Calculated properties

- Zr-doped wurtzite AlN with Zr on 6.25% of cation sites and charge-compensating vacancies on 2.08% of cation sites, (0001)-oriented film at +1% biaxial strain, single Al₄₄Zr₃N₄₈ special quasirandom structure: r2SCAN+rVV10 cell volume per cation 21.56 Å^3, axial ratio c/a 1.547, mean internal coordinate u 0.3910, average in-plane normal stress, (σ_1 + σ_2)/2, tension positive 4.2 GPa
- Si(100)-(2×1), with one H on each dimer atom, etch step (*Ge)2(*SiH)SiF + HF(g) + H2O(g) → (*Ge)2SiF2 + *SiH2 + H2O(g) (HF breaking the Si-Si dimer bond, with H2O as the proton's relay; Ge in place of two of the site's Si neighbours), 1.18 nm² cell: r2SCAN+rVV10 d(Si–F) of the new bond in the product 1.59 Å, d(Si–H) of the new bond in the product 1.48 Å
- the aqueous cleavage of the Si-O bond of Si(OH)3-OSiH3 (a cluster model of SiO2) by HCl, 3 further explicit waters, etchant at 1 mol/L, its parts already together, associative path: ωB97M-V/C-PCM//B3LYP-D4 (remark: this method missed its lab check; a structure keeps a stray imaginary mode) G(adduct intermediate) − G(separated reactants) at 25 °C 75.2 kJ/mol
- bare amorphous Al₂O₃ surface, reaction SiMe3(NMe2) → SiC4H12N* + CH3* (SiMe3(NMe2) = (dimethylamino)trimethylsilane), cell footprint 1.11 nm²: HSE06-D3(BJ)//r2SCAN+rVV10 (remark: not checked against measurements; one patch of a glass that a learned potential made) reaction energy from the separated reactants to the adsorbed products -2.64 eV
- AbbA CbA structure of the antiparallel (AP) bilayer with SnSe₂ above GaSe, bottom-up stacking notation, uppercase anions, strained into a commensurate 1×1 cell: optB86b-vdW (remark: not checked against measurements) potential step (top vacuum minus bottom vacuum) -85.0 mV, interlayer shear mode of rigid layers 15.6 cm-1, rigid-layer LBM frequency 25.5 cm-1
- ZrO₂ with the monoclinic P21/c structure and dual cation substitution by La (6.25%) and Nb (6.25%), zero pressure, one Zr₂₈La₂Nb₂O₆₄ SQS: r2SCAN+rVV10 (remark: not checked against measurements) ε_∞ (mean) 4.98
- reaction of [AsO₂(OH)₂]⁻ with H₂O₂ in water to give [AsO₂(HO₂)(OH)]⁻ and H₂O, ligand, in any protonation state: peroxide: r2SCAN-D4/SMD//B3LYP-D4 with no outer waters (remark: not checked against measurements, and ωB97M-V/SMD's mean absolute error on binding constants is 8.1 log units) decadic logarithm of K_eq at 25 °C -1.0
- BF adsorbed on Mo(111): RPBE//rev-vdW-DF2 (remark: the same calculation in rev-vdW-DF2 missed its lab check) formation energy w.r.t. BH₃(g) + HF(g) + H₂(g) -2.12 eV
- gas-phase dissociative electron attachment e⁻ + SiMe3(vinyl) → SiMe3⁻ + C2H3: CCSD(T)//ωB97X-D3(BJ) (remark: not checked against measurements) E_th (thermochemical, 0 K) 3.39 eV
- the reaction Ti(CH3CH(CH3)O)4(g) + Si2Cl6(g) + H2(g) → TiSi2(s) + 4 CH3C(CH3)O(g) + 6 HCl(g): r2SCAN+rVV10//rev-vdW-DF2 (remark: this method missed its lab check, putting depositions too far uphill) ΔE_el for the reaction 10.73 eV, reaction Gibbs energy at 200 °C with all gaseous species at partial pressures of 1 bar 4.83 eV, reaction Gibbs energy at 300 °C with all gaseous species at partial pressures of 1 bar 3.75 eV, reaction Gibbs energy at 400 °C with all gaseous species at partial pressures of 1 bar 2.67 eV
- process CH₃C(O)OOH + SiH(GeH₃)₃ → CH₃COOH + Si(OH)(GeH₃)₃ in the aqueous phase, 1 M undissociated species in pure water, implicit solvent only: LC-ωPBE-D3(BJ)/SMD//B3LYP-D4 (remark: checked against only a few measurements) change in Gibbs energy on reaction at 25 °C -401.4 kJ/mol
- L12 Al3Sc(111) / about 10 Å of melt-quenched TiN / L12 Al3Sc(111) junction, the lowest in energy of 3 small samples, listed from the bottom up, close-packed rows parallel, the two leads twinned: DFT (r2SCAN) (remark: this method missed its lab check; a learned potential made the glass; the film has reacted with the leads; it has moments that may be an artifact) minimum rigid work of separation over all cuts 2.55 J/m^2, rigid work of separation (between the lower Al3Sc and the TiN) 7.41 J/m², rigid work of separation (between the TiN and the upper Al3Sc) 3.27 J/m²
- TS2 (Si–N hydrolysis by H2O, SiCN model cluster Si(CH₃)(OH)₂-NHSiH₃, aqueous phase), 3 further explicit waters, in pure water, associative path; at this point: Si-N breaks and 2 H transfers: ωB97M-V/SMD//B3LYP-D4 Wiberg bond index (WBI) for the Si-N bond to the departing group 0.40, central Si atomic charge (IAO) 1.75 e, q_IAO(leaving N) -0.94 e
- HfSiO4 [I41/amd], Si on Hf's site, in its lowest form at each charge: hybrid DFT (HSE06) (remark: not checked against measurements) hydrostatic strain-induced shift in formation energy for charge state q = 0 at ΔV/V = +1.5% 158 meV, strain-induced shift in formation energy under -2% in-plane biaxial strain on (001), charge state q = 0 -933 meV, strain-induced shift in formation energy under +2% in-plane biaxial strain on (001), charge state q = 0 515 meV, change in defect formation energy at -1% strain under uniaxial stress along [100] for charge state 0, most favorable orientation -198 meV, change in defect formation energy at +1% strain under uniaxial stress along [100] for charge state 0, most favorable orientation 95 meV
- Mo(NH₂)I₃* dissociation to Mo(NH₂)I₂* and I* on the Mo/N termination of β-Mo₂N(001): harmonic transition-state theory on rev-vdW-DF2 (remark: this method missed its lab check on barriers; the program warned about an electronic state; further bonds break past the saddle) log10 of the site-normalized backward rate constant in s⁻¹ at unit coverages, 300 °C 6.6
- a-InGaZnO₄ (cooling rate 3 K/ps), O atom (bonded to 1 In and 2 Ga; 2.94 Å from the defect) at an O vacancy (charge 0; the missing O was bonded to 1 In, 1 Ga and 2 Zn; nearest metals Ga at 1.7 Å, Zn at 1.7 Å, In at 2.6 Å, Zn at 2.8 Å and Ga at 3.7 Å): DFT (r2SCAN) (remark: not checked against measurements; a learned potential made the glass; with the core hole its sign may differ) initial-state contribution to the O 1s binding energy shift from the average over O atoms in the defect-free film 0.55 eV, initial-state chemical shift of the O 1s XPS binding energy from the same atom's defect-free value -0.03 eV
- amorphous InGaZnO_x (In/Ga/Zn molar ratio 2/1/2), O atom (bonded to 1 In, 2 Ga and 1 Zn at 1.86 to 2.24 Å), no defects, quench #2: LAK on r2SCAN geometries (remark: such values missed their lab check; a learned potential made the glass) C_Q (e²qQ/h) of ¹⁷O -3.21 MHz
- gas-phase reaction SiMe3(CH2SiMe3) → SiMe3 + CH2SiMe3: a collision-limit estimate on ωB97M-V//PBE0-D3(BJ) (remark: not checked against measurements) log10 of the upper limit to the high-pressure-limit rate constant (s⁻¹) at 200 °C -22.7, log10 of the upper limit to the high-pressure-limit rate constant (s⁻¹) at 300 °C -15.1, log10 of the upper limit to the high-pressure-limit rate constant (s⁻¹) at 400 °C -9.8
- gas-phase ion-pair formation e⁻ + Zr(NEtMe)4 → Zr(NEtMe)3⁺ (rearranged) + NEtMe⁻ + e⁻: r2SCAN-D4//ωB97X-D3(BJ) (remark: not checked against measurements) E_th (thermochemical, 0 K) 7.77 eV
- amorphous In-Ga mixed oxide with a molar In-to-Ga ratio of 3:1, O atom (bonded to 4 In; 3.26 Å from the defect) at an O vacancy holding one H (charge +1; as H on metal; the missing O was bonded to 3 In; nearest metals In at 2.0 Å, In at 2.1 Å, In at 2.2 Å, In at 3.7 Å and In at 3.7 Å): LAK on r2SCAN geometries (remark: such values missed their lab check; a learned potential made the glass) C_Q (e²qQ/h) of ¹⁷O 1.88 MHz
- amorphous InGaZnO_x (In/Ga/Zn molar ratio 3/1/1), Ga atom (bonded to 4 O at 1.83 to 1.87 Å), no defects, quench #4: r2SCAN with semicore states (remark: such values missed their lab check; a learned potential made the glass) NQCC C_Q for Ga-71 -16.3 MHz
- cassiterite (SnO₂), Hᵢ-Va(O), charge +1, C2v symmetry, local vibrational mode: the 2nd highest of 3: DFT (r2SCAN) (remark: the H fills the vacancy) fractional contribution of the defect's hydrogen atom to the kinetic energy of the mode 0.80, fraction of the mode's kinetic energy on one O atom 2.56 Å from the defect H atom 0.02, vibration angle of the defect's H atom with respect to the c-axis 0 degrees
- gaseous HfCl3I, name: trichloroiodohafnium: ωB97X-D3(BJ) Hirshfeld atomic charge of Hf 0.58 e, q_Hirshfeld per Cl atom -0.16 e, Hirshfeld atomic charge of I -0.10 e
- SrTiO₃ perovskite with 2 Er on Ti sites and 1 oxygen vacancy per 4 f.u., lowest-energy config. found, stress = 0, SG Pm, pseudocubic a ≤ b ≤ c, single domain, 0 K, const. strain: DFT (PBEsol) (remark: the same calculation in r2SCAN+rVV10 missed its lab check; omits the quantum motion that keeps real SrTiO3 non-polar) lowest principal value of the static dielectric constant κ 17.5, median eigenvalue of the static permittivity tensor ε_s 20.5, static dielectric constant κ along the highest-permittivity principal axis 28.5
- amorphous InGaZnO_x (In/Ga/Zn molar ratio 4/1/1), In atom (neighbours O at 2.01, 2.06, 2.20, 2.22 and 2.36 Å; nearest metal In at 3.08 Å; 2.27 Å from the defect) at an O vacancy (charge +1; the missing O was bonded to 1 In, 1 Ga and 2 Zn; nearest metals Ga at 1.8 Å, In at 2.3 Å, Zn at 2.3 Å, Zn at 2.5 Å and Zn at 3.4 Å): DFT (r2SCAN) (remark: not checked against measurements; a learned potential made the glass; it may ionize in a larger cell; this method's Ga and In couplings were 30 to 70% too small in two measured radicals; the isotropic part lacks core polarization; this form is never the stable one in HSE06) ¹¹⁵In hyperfine tensor average (A_xx + A_yy + A_zz)/3 221 MHz, ¹¹⁵In A-tensor principal value (smallest by absolute value) 199 MHz, principal hyperfine parameter A_ii of ¹¹⁵In (second largest in magnitude) 203 MHz, largest-magnitude principal value of the ¹¹⁵In hyperfine tensor 260 MHz
- fluorinated In₂O₃(111) surface of the bixbyite phase at a F coverage of 3.4 nm⁻², reaction In(C2H5)2* + F* → In vacancy + InF(C2H5)2(g) at a top In atom (originally bonded to 3 O and 3 F), simulation cell with a 1.78 nm² cross-section parallel to the surface: HSE06-D3(BJ)//r2SCAN+rVV10 (remark: not checked against measurements; a state may be metastable) etch product desorption energy 2.53 eV
- interstitially incorporated Mo in amorphous La₂O₃, averaged over the lowest-energy site in each cell: PBEsol on r2SCAN geometries (remark: not checked against measurements; a learned potential made the glass; charge or spin leaves the guest in some cells; this method may prefer other sites) (3+/2+) CTL above the VBM 2.50 eV, (2+/1+) CTL above the VBM 2.60 eV
- the gas-phase reaction BMe2(nPr) → BMe2 + nPr: a collision-limit estimate on ωB97M(2)//PBE0-D3(BJ) (remark: not checked against measurements) log10 of the upper limit to the high-pressure-limit rate constant (s⁻¹) at 200 °C -27.0, log10 of the upper limit to the high-pressure-limit rate constant (s⁻¹) at 300 °C -18.8, log10 of the upper limit to the high-pressure-limit rate constant (s⁻¹) at 400 °C -13.0
- reaction CH₃OH* + Cl* → CH₃O* + HCl* on the Rh(111) surface: optB88-vdW//rev-vdW-DF2 (remark: not checked against measurements) ΔE of reaction with adsorbates at infinite separation 1.28 eV
- the Ni vacancy on Si-terminated fluorite NiSi2(111), ideal cut, lowest-energy termination: DFT (PBEsol) (remark: the same calculation in r2SCAN missed its lab check on pure metals' adatoms; which defect holds an off-stoichiometry is unsure; a lower path may exist; a lower form of the defect may exist; this ideal face wouldn't be stable in equilibrium) effective diffusion barrier, formation energy plus migration barrier, stoichiometric crystal at 300 °C 2.69 eV
- elementary step AlH(CH₃)₂I(ads) + Cu(ads) → Al(CH₃)₂I(ads) + CuH(ads) on θ-CuAl₂(001) with Al termination: harmonic transition-state theory on rev-vdW-DF2 (remark: this method missed its lab check on barriers; only an estimate, as no saddle converged) log10 of the site-normalized backward rate constant in s⁻¹ at unit coverages, 300 °C 4.0
- complexation equilibrium [Al(HO₂)(H₂O)₅]²⁺ + HO₂⁻ ⇌ [Al(HO₂)₂(H₂O)₄]⁺ + H₂O in water, ligand, in any protonation state: peroxide: r2SCAN-D4/SMD//B3LYP-D4 with no outer waters (remark: the same calculation in ωB97M-V/SMD missed its lab check; the method's mean absolute error on like measurements is 8.8 log units) log K for binding at 25 °C 16.9